r2SCAN+rVV10 gives tetragonal gallium(III) telluride [I4̄2d] a net spin moment of 0.00 μB/atom.
DFT-HSE06 gives AuGaO2 [P42/mmc] a calculated band gap Eg of 1.14 eV.
DFT-r2SCAN predicts that the (001) surface of CsRuIrSi2 [I-4m2] (slab: large) has an adsorption energy E_ads of H at the r2SCAN level of -0.66 eV, a CO adsorption energy (r2SCAN) of -0.91 eV and a difference in adsorption energy (H minus CO) at the r2SCAN level of 0.25 eV.
DFT-r2SCAN predicts that orthorhombic CaLaAg₃ [Cmcm] has a bulk modulus of 49 GPa.
G0W0 with spin-orbit coupling predicts that CuAu-ordered GaAlAs₂ [P4̄m2] has a calculated band gap Eg of 1.99 eV.
DFT-PBEsol gives Cs2Ir2Pt2GeSiAs2 [C2] a formation energy of -0.45 eV/atom.
the study of a defect (r2SCAN+rVV10, against HSE06's band edges) gives C-site B (B_C) in wurtzite silicon carbide a formation energy of the defect with the Fermi level at mid-gap, under growth conditions that favour it of 1.31 eV.
DFT-r2SCAN predicts that rhombohedral ZnBeSiO₄ [R3] has a mass density of 3.78 g/cm³, an energy above the convex hull of competing phases of 1 meV/atom and a crystal binding energy relative to isolated atoms of 5.68 eV/atom.
DFT-r2SCAN predicts that monoclinic BiAsO₃ [P2₁/c] has an average volume per atom of 16.9 Å³/atom.
DFT-r2SCAN gives monoclinic TcSi₂₃O₄₈ [C2] a mass density of 2.71 g/cm³, an energy above the convex hull of competing phases of 44 meV/atom and a crystal binding energy relative to isolated atoms of 6.39 eV/atom.
DFT-PBEsol gives rhombohedral Ni₃SeS [R3] a rigidity modulus of 57 GPa and a Young's modulus of 151 GPa.
HSE06+D3 predicts that Ge7Se12F4 [I-4] has an average volume per atom of 24.1 Å³/atom.
DFT-r2SCAN gives Sc2HfCO2 [P63/mmc] an average volume per atom of 11.8 Å³/atom.
r2SCAN+U predicts that Co7AuAs16O48 [P1] has a bulk modulus of 157 GPa.
r2SCAN+rVV10 gives Ti2MoTe2S4 [R-3m] a formation energy of -1.10 eV/atom.
HSE06, as a correction to r2SCAN+rVV10 predicts that the (010) surface of KMo2O4F5 [P21/m] has a HSE06-calculated ionization energy (IE) of 10.12 eV and a HSE06 electron affinity of the most stable surface of 5.64 eV.
DFT-r2SCAN gives rhombohedral K₃Hf₄Ti₈N₁₆ [R3m] an average volume per atom of 12.3 Å³/atom.
DFT-r2SCAN predicts that a neutral vacancy on the Ga sublattice (V_Ga) in cubic In₃Ga₅O₁₂ [Ia3̄d] has a net moment change per monovacancy (ΔM_vac) of 1 μ_B.
RPBE predicts that rhombohedral strontium oxide(011̄2) surface [R3̄m] (remark: on (01−12), C next to Sr, H to O and Sr) has a DFT-RPBE CH₄ dissociation barrier starting from the gas-phase molecule of 0.55 eV and a CH₄ dissociation TS energy (RPBE) of 0.55 eV.
DFT-r2SCAN gives orthorhombic Ac₂TiO₅ [Pna2₁] a mass density of 7.18 g/cm³, an energy above the convex hull of competing phases of -6 meV/atom and a crystal binding energy relative to isolated atoms of 6.89 eV/atom.
derived from HSE06, and from the study of a defect (r2SCAN, against HSE06's band edges) gives Al-site Be (Be_Al) in orthorhombic ZnAlPS [Pca2₁] a depth of the dopant acceptor level from the nearest band edge of 0.34 eV.
r2SCAN+rVV10 predicts that MgBeTe2 [P41212] has a net spin moment of 0.00 μB/atom.
r2SCAN+rVV10 predicts that monoclinic AgCuGa₂Te₂Se₂ [C2] has an average volume per atom of 25.6 Å³/atom.
DFT-HSE06 predicts that La7ScTi8Sb8O48 [P312] has a net spin moment of 0.00 μB/atom.